Computed values

crystal & symmetry & system & functional & remark & surface energy [J/m²] & experimental value \\
\hline
Ru2GeSi & P2_1 & (100)-oriented surface, slab thickness = 4.8 Å & GGA-PBE & doubtful: it includes the strain energy of another functional's geometry & 1.7 & - \\
Au & - & (111)-oriented surface, slab thickness = 14.2 Å & LDA & doubtful: it includes the strain energy of another functional's geometry & 1.2 & Au (fcc, Fm-3m): mean surface energy = 1.4 J/m² (solid surface tension) \\
Al4PAs2Sb & R3m & (11-20)-oriented surface, slab thickness = 8.2 Å & GGA-PBE & - & 0.6 & - \\
KInS2 & R-3m & (11-20) surface, 7.9 Å film & PBE+D3(BJ) & doubtful: it includes the strain energy of another functional's geometry & 0.4 & - \\
BaN2 & C2/c & (010) surface, 6.5 Å film & GGA-PBEsol & - & 0.6 & - \\
TiSi & Cmmm & (100)-oriented surface, slab thickness = 10.9 Å & LDA & doubtful: it includes the strain energy of another functional's geometry & 2.0 & - \\
InScS3 & P63/mmc & (10-10) surface, 10.8 Å film & GGA-PBE & - & 0.4 & - \\
BeZnSe2 & P3m1 & (11-20)-oriented surface, slab thickness = 7.7 Å & RPBE & doubtful: it includes the strain energy of another functional's geometry & 0.3 & - \\
LaAuAl3 & I4mm & (100)-oriented surface, slab thickness = 6.6 Å & GGA-PBE & - & 1.2 & - \\
K2ClBr & R-3m & (10-10)-oriented surface, slab thickness = 7.6 Å & GGA-PBEsol & doubtful: it includes the strain energy of another functional's geometry & 0.3 & - \\
HfPdSi & Pnma & (001)-oriented surface, slab thickness = 3.8 Å & SevenNet-l3i5+D3(BJ) (machine-learned potential) & - & 2.5 & - \\
SrAgAs & P6_3/mmc & (11-20)-oriented surface, slab thickness = 6.7 Å & LDA & - & 1.1 & - \\
YScN2 & P4/mmm & (110) surface, 4.7 Å film & PET-MAD-S 1.6 (machine-learned potential) & - & 1.1 & - \\
In3PAs2 & C2 & (100) surface, 18.9 Å film & SevenNet-l3i5+D3(BJ) (machine-learned potential) & - & 0.7 & - \\
theta-TaN & P-6m2 & (11-20)-oriented surface, slab thickness = 5.9 Å & GGA-PBEsol & - & 3.4 & - \\
ZrTiO4 & P2/c & (001)-oriented surface, slab thickness = 10.2 Å & GGA-PBE & - & 1.0 & - \\
Na6SbBi & P-6m2 & (11-20)-oriented surface, slab thickness = 13.6 Å & PBE+D3 & doubtful: it includes the strain energy of another functional's geometry & 0.5 & - \\
Si2CGe & P3m1 & (11-20) surface, 8.7 Å film & r²SCAN & - & 0.4 & - \\
ZrGa2-type TiAl2 & - & (010)-oriented surface, slab thickness = 12.1 Å & GGA-PBEsol & - & 1.7 & - \\
CoNiGeSi & P2_1/m & (010)-oriented surface, slab thickness = 9.7 Å & SevenNet-0 (machine-learned potential) & - & 1.4 & - \\
LiYAlSi2 & Imm2 & (100) surface, 4.0 Å film & GGA-PBE & - & 1.0 & - \\
rock-salt HfC & - & (001)-oriented surface, slab thickness = 6.9 Å & PET-MAD-S 1.6 (machine-learned potential) & - & 1.9 & HfC (phase not stated): mean surface energy = 2.13 J/m² (1723 K, multiphase equilibrium) \\
SrAuSi3 & I4mm & (100)-oriented surface, slab thickness = 4.4 Å & GGA-PBEsol & - & 0.9 & - \\
Ti2N2O & Cmc2_1 & (110)-oriented surface, slab thickness = 15.4 Å & GGA-PBEsol & - & 1.2 & - \\